Simulation summary

[r2SCAN + T-matrix and Boltzmann transport] 4H-SiC, zirconium dopant on a carbon site (Zr_C), 4H polytype, quasi-cubic (k) C site, charge +2, Zr relaxed off the site, no free-carrier scattering, 1e20 defects/cm³, averaged over directions (remark: this method missed its lab check on dopants that give free carriers; the defect's scattering is probably a little low): phononic thermal conductivity kph at 200 K = 169 W m⁻¹ K⁻¹, phononic thermal conductivity kph at 400 K = 87.9 W m⁻¹ K⁻¹, phononic thermal conductivity kph at 600 K = 65.7 W m⁻¹ K⁻¹